Calculated properties

Calculations on trigonal Y2BaS3 (space group P-3m1) with DFT-r2SCAN yield a lattice parameter along the a axis of 4.033 Å and a lattice constant c of 10.31 Å.
With DFT-HSE06, we obtain for a (110)-oriented surface of monoclinic Sn4Au2Ni (space group C2/m) (t_film = 7.7 Å) a computed band gap of 0.00 eV.
With DFT-r2SCAN, we obtain for a (100)-oriented surface of orthorhombic NbZrSb (space group Pnma) (t_film = 3.7 Å) a work function φ of 3.55 eV.
With WC, we obtain for a (110)-oriented surface of tetragonal IrTaTi2 (space group P4/mmm) (t_film = 4.4 Å) a density of electronic states g(E) within roughly 0.2 eV on either side of the Fermi level of 1.089 states/eV per atom.
Calculations on trigonal Cu2CaAs2 (space group P-3m1) with TASK yield a density of electronic states g(E) within roughly 0.2 eV on either side of the Fermi level of 0.571 states/eV per atom.
With r²SCAN+SOC, we obtain for In incorporated on the Si sublattice in orthorhombic Mo4C3Si (space group Pmm2) (site fraction 1/4) (remark: doubtful: it includes the strain energy of another functional's geometry) a substitution energy of 4.47 eV.
Calculations on monoclinic SnPbCa2O6 (space group P21/c) with DFT-PBEsol yield a lowest zone-center optical phonon frequency (negative if imaginary) of 61.00 cm-1.
Calculations on a 2D form of monoclinic PtZrSSe3 (space group Cm) (2L) with r²SCAN+rVV10 (remark: doubtful) yield a conduction band minimum below the vacuum level of 4.87 eV.